DFT results

## CeNdS$_{2}$ (R$\bar{3}$m)
r²SCAN+rVV10 results
remark: 4f moments left out
net magnetic moment: 0.0 μB per atom

## ReHg$_{8}$As$_{7}$P$_{8}$ (P1)
r²SCAN+rVV10 results
density: 7.52 g/cm³
energy above competing phases: 212 meV/atom
cohesive energy: 2.53 eV/atom

## Zn$_{3}$Ta$_{2}$O$_{8}$ (C2/c), (0 0 1) slab, slab: large
the study of adsorption in HSE06 (starting from r²SCAN's structures) results
adsorption energy of OH by HSE06: 1.83 eV

## δ-dinickel silicide
r2SCAN results
density: 7.56 g/cm³
energy above competing phases: -44 meV/atom
cohesive energy: 5.19 eV/atom
states at Fermi level: 0.47 per eV per atom
experimental value: density 7.4 g/cm³ (orthorhombic, 298 K)

## Y$_{2}$ScGa$_{3}$O$_{9}$ (P6$_{3}$cm)
HSE06 results
calculated least direct gap: 4.84 eV
calculated band gap with spin-orbit coupling: 4.78 eV
density: 5.42 g/cm³
energy above competing phases: 49 meV/atom

## Sc$_{5}$Si$_{2}$Sb$_{2}$ (Cmce)
r2SCAN results
shear modulus: 48 GPa
Young's modulus: 119 GPa

## KSnTe$_{2}$ (I4/mcm)
r2SCAN results
formation energy: -0.7 eV per atom

## InAlBi$_{2}$ (I$\bar{4}$2d), (1 0 2) slab
r2SCAN results
remark: on (102), next to Al and Bi
barrier to splitting gaseous H2 in r2SCAN: 0.927 eV
energy of H2's fragments side by side in r2SCAN: 0.27 eV
transition-state energy for splitting H2 in r2SCAN: 0.93 eV

## K$_{2}$Sn$_{2}$O$_{3}$ (R$\bar{3}$m)
HSE06+D3 results
calculated band gap: 1.5 eV

## Pr$_{2}$CuAg (P4/mmm)
r2SCAN results
volume: 25 Å³ per atom

## Hf$_{2}$BeB$_{3}$ (Pmm2)
r2SCAN results
volume: 11 Å³ per atom

## Rh$_{6}$CuGa$_{5}$ (Cmmm)
r2SCAN results
formation energy: -0.7 eV per atom